crystal	system	functional	remark	shortest Co-Si contact [Å]	shortest Co-Ti contact [Å]	q$_{Bader}$(Co solute) [e]	GB expansion along the plane normal, referenced to the clean GB [Å]
substitutional Co on Si sites at the (113) twin boundary in C54 TiSi$_2$	2.79 solute atoms per square nanometre, a-axis shortest, c-axis longest	DFT-r2SCAN	the solute changed the boundary's structure	2.24	2.58	-0.98	-0.18